When a surface Ru atom (bonded to 6 Al and 4 Ru, and to 3 C of the adsorbate; 0.1 Å above the adsorbate-free surface's top heavy atom) beside reacted hexafluorobutadiene (split into 3 × F (on Al and Ru) and C4F3 (on Al and Ru)) on bare RuAl(110) (coverage 1.00 per nm²) is calculated with r2SCAN ΔSCF on r2SCAN+rVV10 geometries (remark: its lab check passed, but had no case like this; its calibration, in a metal, may not carry over; other products may be lower), the core-level Ru 3d5/2 binding energy (from the Fermi level, calibrated to one measured line) is 279.54 eV.
We ran PBEsol ΔSCF on r2SCAN+rVV10 geometries on a surface Ru atom (bonded to O and 9 Ru, and to C of the adsorbate; 1.1 Å below the adsorbate-free surface's top heavy atom; one of 2 alike) beside intact adsorbed 3-hexyne on Ru(0001)-(2×2) with 0.25 ML of O in hcp sites (at a coverage of 0.99/nm²) (remark: its lab check passed, but had no case like this) and found that its core-level Ru 3d5/2 binding energy (from the Fermi level, calibrated to one measured line) is 280.09 eV and its core-level Ru 3d5/2 binding-energy shift (relative to the substrate's own line) is 0.10 eV.